Calculated properties

Compound; Symmetry; System; Functional; Result
CaF2-type CoSi2(111) slab; -; d_slab = 9.2 Å; revPBE; density of states within about 0.2 eV of the Fermi level 0.696 states/eV per atom
Al2MnCu; P4/mmm; -; WC; "density of states within about 0.2 eV of the Fermi level 0.451 states/eV per atom; mean Fermi velocity 4.301 10⁵ m/s; spin polarisation near the Fermi level -18.51 %; largest spin moment on one atom 1.964 μB"
NaPb3; Pm-3m; -; revPBE+D3(BJ); density of states within about 0.2 eV of the Fermi level 0.471 states/eV per atom
TiSn2Se6; C2/m, No. 12; sheet, 1-layer; DFT (LDA); density of states within about 0.2 eV of the Fermi level 0.264 states/eV per atom